First-principles data

BiSeCl [Pnma] | r2SCAN+rVV10 shifted to the HSE06 gap | refractive index along the a axis at 589 nm 3.12 | real part of the refractive index for E ∥ b at 589 nm 3.43 | refractive index at 589 nm for light polarized along c 3.14
CsSbBrF3 [P-1, no. 2] | r2SCAN | calculated band gap 4.31 eV